First-principles data

Task: estimate the B2GP-PLYP-D3(BJ)//ωB97X-D3(BJ) result for the gas-phase dissociative electron attachment e⁻ + Rh(PF3)2 → Rh(PF3) + PF3⁻ (remark: not checked against measurements).
Answer: thermodynamic threshold energy at 0 K 1.95 eV

Task: estimate the rev-vdW-DF2//r²SCAN+rVV10 result for the reaction SiMe2(NMe2)2 → SiMe2(NMe2)* + NMe2* (dissociative adsorption) on bare monoclinic HfO2(-111) (1.31 nm² cell) (remark: not checked against measurements).
Answer: E$_{ads}$ of the unreacted molecule (negative = bound) -1.60 eV, reaction energy ΔE, separated reactants → product -1.51 eV and reaction energy at the most stable site found, from separated reactants to product -2.17 eV

Q: What does DD-RSH-CAM give for substitutional indium in diamond cubic silicon (remark: may be too deep; this method missed its lab check)?
A: The (0/1-) thermodynamic transition level above the valence band edge is 0.38 eV and the (0/1-) thermodynamic transition level below the conduction band edge is 0.70 eV.
Measurements on Si (Fd-3m) find a defect level above the valence band of 0.16 eV (for In, 300 K, acceptor). Measurements on Si (diamond, Fd-3m) find a defect level above the valence band of 0.16 eV (for In, acceptor).

Task: estimate the scalar-relativistic PBE0 result for a free pair of neutral neon and phosphorus atoms (zero of energy at infinitely separated atoms, lowest electronic state obtained) (remark: not checked against measurements).
Answer: interatomic potential energy U(r) at r = 2.4 Å 0.427 eV, interatomic potential energy U(r) at r = 2.6 Å 0.216 eV, interatomic potential energy U(r) at r = 2.8 Å 0.105 eV and interatomic potential energy U(r) at r = 3 Å 0.049 eV

Task: estimate the r²SCAN ΔSCF on r²SCAN+rVV10 geometries result for a surface Cu atom (bonded to 9 Cu, and to C of the adsorbate; 0.1 Å above the adsorbate-free surface's top heavy atom; one of 3 alike) beside intact adsorbed CH3 on clean Cu(111) (adsorbed at an areal density of 1.14/nm²).
Answer: BE(Cu 2p3/2) relative to the Fermi edge with single-line experimental calibration 932.64 eV, Cu 2p3/2 core-level shift with respect to the substrate line -0.16 eV, Cu 2p3/2 core-level shift excluding final-state screening, relative to the same line of the substrate -0.17 eV and relaxation contribution to the Cu 2p3/2 chemical shift with respect to the substrate peak 0.01 eV

Q: What does r²SCAN+rVV10 give for the reaction O-[C3H9Si]* + MoO2Cl2 → O-MoOCl2(O[C3H9Si])* at a full inhibitor layer of (dimethylamino)trimethylsilane (bound by SiMe3(NMe2) + H* → SiC3H9* + C2H7N; 2.8 per nm²) on amorphous SiO$_{2}$ with 4.1 OH/nm² (lateral cell area: 1.45 nm²) (remark: an unconfirmed saddle; one patch of a glass that a learned potential made; the slab has a lower form)?
A: The partial charge of the reacting Si atom at the transition state from Bader analysis is 2.97 e and the partial charge of the reacting Mo atom at the transition state from Bader analysis is 2.54 e.

Q: What does LDA on r²SCAN+rVV10 geometries give for Ti substituting for Hf at the 180° domain wall on (010) in ferroelectric orthorhombic (Pca2_1) HfO$_{2}$ (tetragonal order reversed and polar layers in registry across the DW (local Pbca structure), defect charge 0, site (0, 0, 0) of the nonpolar reference cell, 1 defect/53 Å² of DW, DW propagation by O displacement across the cation plane) (remark: not checked against measurements)?
A: The energy barrier for the DW to step through the point defect, easy direction of motion is 0.718 eV, the activation energy for the domain wall to step through the defect (harder direction) is 0.749 eV, the largest overall uphill energy for the domain wall to get past the defect, easier of the two directions is 0.881 eV, the ΔE$_{barrier}$ for the DW to pass the defect, overall, harder direction is 0.888 eV and the clean-wall barrier for an equal wall area is 0.840 eV.

Q: What does HISS give for a zinc vacancy in wurtzite zinc oxide in P6$_{3}$mc (total spin moment of 1 μB in the -1 charge state and 0 μB in the -2 charge state) (remark: such barriers missed their lab check, and real ones can be far lower)?
A: The classical electron trapping barrier from configuration-coordinate potential energy curves, defect charge -1 before capture is 0.12 eV, the Marcus barrier for electron capture in charge state -1 is 0.18 eV and the Marcus barrier height for hole trapping at the defect with charge -2 is 0.10 eV.